Within PBEsol+D3(BJ), distrontium nitride (Sr₂N) (R3̄m, #166) is found to have a D(E) averaged from about 0.2 eV below to about 0.2 eV above E_F of 0.321 states/eV per atom and an avg. Fermi velocity v_F of 4.693 10⁵ m/s.

Within GGA-PBE, alpha-Sn (Fd-3m) (+3% biaxial strain in the (001) plane, other dimensions held) is found to have a D(E) averaged from about 0.2 eV below to about 0.2 eV above E_F of 0.123 states/eV per atom, an E_strained − E_unstrained of 15.16 meV per atom and a mean in-plane stress σ_∥ (positive = tensile) of 2.065 GPa.

Within GGA-PBEsol, In₂NSb (R3m, #160) (constrained to the In₂NAs lattice) is found to have a D(E) averaged from about 0.2 eV below to about 0.2 eV above E_F of 0.294 states/eV per atom, a ħω_p (directional average) of 3.528 eV, an unscreened plasma energy in the basal plane of 3.939 eV, an intraband plasma frequency ω_p (E ∥ c) of 2.510 eV, a direction-averaged ρλ of 23.35 10⁻¹⁶ Ω m² and a ρλ figure of merit for basal-plane transport of 19.74 10⁻¹⁶ Ω m².

CdSe (Fm-3m) was studied in GGA-PBEsol, where its D(E) averaged from about 0.2 eV below to about 0.2 eV above E_F equals 0.328 states/eV per atom, its avg. Fermi velocity v_F equals 4.079 10⁵ m/s and its E − E_WZ equals 92.68 meV per atom.

Within r²SCAN, VH2 (Fm-3m) (on the lattice of NbH2) is found to have a D(E) averaged from about 0.2 eV below to about 0.2 eV above E_F of 0.418 states/eV per atom, an avg. Fermi velocity v_F of 3.635 10⁵ m/s, a spin polarization around the Fermi energy of 33.68 % and a largest atomic spin magnetic moment of 1.472 μ_B.

Within LDA, antiperovskite Sc3InC (Pm-3m) (remark: doubtful) is found to have a D(E) averaged from about 0.2 eV below to about 0.2 eV above E_F of 0.159 states/eV per atom.

Within GGA-PBEsol, TiV2CN2 (P-6m2) is found to have a D(E) averaged from about 0.2 eV below to about 0.2 eV above E_F of 0.732 states/eV per atom, a spin polarization around the Fermi energy of -8.58 %, an arithmetic mean of the Voigt and Reuss shear moduli of 200.1 GPa, a VRH Young's modulus of 491.9 GPa, a stiffness matrix element C11 of 553.6 GPa and a stiffness matrix element C12 of 184.2 GPa.

cubic lutetium dihydride (pressurized to 8 GPa) was studied in GGA-PBE, where its D(E) averaged from about 0.2 eV below to about 0.2 eV above E_F equals 0.184 states/eV per atom and its avg. Fermi velocity v_F equals 7.404 10⁵ m/s.